DFT results

a freestanding (111)-oriented Hf0.5Zr0.5O2 thin film 5 cation layers thick, cut from the ferroelectric orthorhombic Pca2_1 phase (c as the polar axis, Hf and Zr alternating plane by plane, 1 by 2 supercell of area 91 Å² with 1 O²⁻ shifted to its positive face from its negative face) was studied in r2SCAN on r2SCAN+rVV10 geometries (remark: not checked against measurements), where its surface energy (mean of both faces) equals 1.3 J/m2, its energy relative to the bulk monoclinic (P21/c) phase equals 436.9 meV per cation, its energy of the crystal that it was cut from relative to the bulk monoclinic (P21/c) phase equals 54.6 meV per cation, its energy change from the bare film (per pair of charges put on the faces, negative if favorable) equals -0.727 eV and its vacuum level at the polarization's positive face minus that at its negative face equals 0.26 eV.
Within one-shot HSE06 on r2SCAN+rVV10 orbitals and geometries, a free-standing (100) film of 16 cation layers cut from tetragonal (P42/nmc) HfO2 (indexed on a 3.6 × 3.6 × 5.2 Å cell, bare) (remark: not checked against measurements) is found to have a surface energy (mean of both faces) of 1.3 J/m2, an energy relative to the bulk monoclinic (P21/c) phase of 337.8 meV per cation and an energy of the crystal that it was cut from relative to the bulk monoclinic (P21/c) phase of 155.5 meV per cation.
a free-standing (001) film of 6 cation layers cut from polar orthorhombic (Pca21) ZrO2 (polar axis c, with 1 × (F⁻ added on the positive face and O replaced by F on the negative face) per 27 Å² cell) was studied in r2SCAN+rVV10 (remark: not checked against measurements), where its surface energy (mean of both faces, relative to the crystal and free HF and H2O at 0 K) equals 1.2 J/m2, its energy relative to the bulk monoclinic (P21/c) phase and free HF and H2O at 0 K equals 366.3 meV per cation, its energy of the crystal that it was cut from relative to the bulk monoclinic (P21/c) phase equals 34.8 meV per cation and its vacuum level at the polarization's positive face minus that at its negative face equals -1.08 eV.